Simulation summary

* low-density a-InGaZnO$_{4}$ (ρ = 5.24 g/cm³), O atom (bonded to 3 In and 1 Zn; 2.79 Å from the defect) at interstitial H (charge -1; as a hydroxyl; nearest metals Ga at 2.5 Å, In at 2.6 Å, In at 2.8 Å, In at 2.8 Å and In at 3.1 Å): LAK on r2SCAN geometries (remark: such values missed their lab check; a learned potential made the glass; metals trap two of the electrons, and in HSE06 such forms are almost never as stable as charge +1) ¹⁷O quadrupole coupling C_Q (eQV_zz/h) 2.51 MHz